Crystal	Space group	System	Functional	Result
Ni<sub>3</sub>Al	Fm-3m, #225	at a pressure of 3 GPa	DFT (LDA)	D(E) averaged from about 0.2 eV below to about 0.2 eV above E<sub>F</sub> 0.655 states/eV per atom; Fermi-surface average of v<sub>F</sub> 3.296 10⁵ m/s
Cs2NaLaCl6	P4/mmm	at 2 GPa	DFT-PBEsol	CBM effective mass 1.51 m_0
ordered Hf<sub>0.5</sub>Zr<sub>0.5</sub>O<sub>2</sub>	P-4m2, #115	uniaxial strain ∥ [110]: +0.8%	MACE-MPA-0 (machine-learned potential)	total energy per atom referenced to zero strain 0.956 meV per atom; uniaxial tensile stress (negative in compression) 3.302 GPa
NiGe<sub>2</sub>	Cmce, #64	-	vdW-DF-cx	cell volume per atom 15.1 A^3/atom